DFT results

- ordered Hf₀.₅Zr₀.₅Se₂ (space group P3̄m1), chlorine dopant on a selenium site (site 4 of 4), 1 in 24: DFT-PBEsol (remark: doubtful) net spin magnetic moment per cell 0.000 Bohr magnetons, largest local spin magnetic moment μ_spin 0.000 Bohr magnetons
- ordered Ge₀.₅Si₀.₅O₂ (space group I4̄), indium dopant on a silicon site, under +2.25% of biaxial strain in the (001) plane, 1 in 4: DFT-PBE net spin magnetic moment per cell 1 Bohr magnetons, largest local spin magnetic moment μ_spin 0.150 Bohr magnetons
- Ti₃NbCN₃ (space group R3m), manganese dopant on a titanium site (site 1 of 3), 1 in 12: DFT-PBEsol (remark: doubtful) net spin magnetic moment per cell 3.541 Bohr magnetons, largest local spin magnetic moment μ_spin 3.103 Bohr magnetons
- alpha-CuInSe₂, titanium dopant on an indium site, 1 in 8: DFT-r2SCAN net spin magnetic moment per cell 0.960 Bohr magnetons, largest local spin magnetic moment μ_spin 0.753 Bohr magnetons
- Na₂SrCdSb₂ (space group Pmc2₁), neutral antimony monovacancy (next to 2 Cd, 6 Na and 1 Sr), 24-atom cell: r²SCAN+rVV10 (remark: doubtful) net spin magnetic moment per cell 0.329 Bohr magnetons, largest local spin magnetic moment μ_spin 0.028 Bohr magnetons
- ScGe₂SbTe₅ (space group P3m1), neutral tellurium-on-germanium antisite (site 1 of 2), 36-atom cell: DFT (LDA) (remark: doubtful: the moment doesn't fit the electron count, so bands are partly filled on this k-mesh) net spin magnetic moment per cell 1.323 Bohr magnetons, largest local spin magnetic moment μ_spin 0.473 Bohr magnetons
- ordered GaTe₀.₁₂₅Se₀.₈₇₅ (space group P3m1), neutral gallium monovacancy (site 7 of 8), 48-atom cell: PBE+D3(BJ) (remark: doubtful) net spin magnetic moment per cell 0.370 Bohr magnetons, largest local spin magnetic moment μ_spin 0.016 Bohr magnetons
- Sr₂ZnN₂ (space group I4/mmm), bismuth dopant on a strontium site, 1 in 10: DFT-r2SCAN net spin magnetic moment per cell 1 Bohr magnetons, largest local spin magnetic moment μ_spin 0.256 Bohr magnetons